Computed values

Q: What does r2SCAN+rVV10 give for the (10-17) surface of YI3 [R-3] (ending in I over I and Y)?
A: The surface energy γ is 0.20 J/m2.

Task: estimate the r²SCAN result for the (011) surface of GaAsO4 [C2221] (ending in half a plane of O over O).
Answer: surface energy γ 0.79 J/m2

Q: What does r²SCAN give for the (011) surface of RbCuPdF5 [Imma] (ending in half a plane of Cu over RbF2)?
A: The surface energy γ is 0.52 J/m2.

Task: estimate the r2SCAN+U result for the AgCuCrF6 (110) surface [C2/c] (top layer Cu (out of CuCrF), then 2 F (out of 3 F), F (out of 3 F), CrF (out of CuCrF) and F).
Answer: surface energy γ 0.49 J/m2

Q: What does r²SCAN give for the (100) surface of DyCoSn [Pnma] (ending in Dy over Co)?
A: The surface energy γ is 1.41 J/m2.

Q: What does r²SCAN give for the BaAl2Sb2O7 (0001) surface [R32] (top layer a half layer of Ba, then 3 O)?
A: The surface energy γ is 0.65 J/m2.

Task: estimate the r²SCAN result for the (11-20) surface of La3AlVS7 [P63] (ending in La over LaS2).
Answer: surface energy γ 0.81 J/m2

Task: estimate the r²SCAN result for the C15 ScIr2 (100) surface [Fd-3m] (top layer a half layer of Ir, then Sc).
Answer: surface energy γ 2.30 J/m2